First-principles data

With r²SCAN, we obtain for LaIrGe (I4_1md, #109) (-0.8% uniaxial strain along [001]) a DOS near EF (about ±0.2 eV) of 0.422 states/eV per atom, a strain energy of 0.419 meV atom⁻¹ and a uniaxial stress σ (positive in tension) of -1.015 GPa.
With GGA-PBEsol, we obtain for ScInGa2O6 (P3m1, #156) (-0.5% biaxial strain in the (0001) plane) a (0001) out-of-plane strain of 0.375 %.